| crystal | space group | functional | density [g/cm³] | mean distance to the nearest neighbour [Å] | lattice constant a [Å] | lattice constant b [Å] | lattice constant c [Å] | β of the conventional cell [°] |
|---|---|---|---|---|---|---|---|---|
| Al<sub>3</sub>Ga<sub>2</sub>InScN<sub>7</sub> | Cm | DFT (r2SCAN) | 4.762 | 1.932 | 10.66 | 3.218 | 9.768 | 95.54 |